DFT results

Crystal	Space group	Theory	Result
Ga4B2N3Sb3	Cm	DFT (r2SCAN)	density of states within about 0.4 eV of the Fermi energy 0.241 states/eV per atom
YScAlN3	P3m1	DFT-PBEsol	incompressibility 203 GPa